Simulation summary

When the mean line of the regular Si atoms inside the Si in a stack of nitrided SiO2 film on the Si(001) substrate is calculated with PBEsol ΔSCF on HSE06 geometries (remark: one small model of the interface), the XPS binding energy of Si 2p with respect to the silicon valence band edge, calibrated to a single experimental line is 99.60 eV. When the mean line of the regular Si atoms inside the amorphous SiO2 in a stack of SiO2 on 3C-SiC(001) is calculated with PBEsol ΔSCF on HSE06 geometries (remark: one small model of the interface; includes this model's interface dipole), the core-level Si 2p binding energy (from the valence band maximum of 3C-SiC, calibrated to one measured line) is 102.10 eV.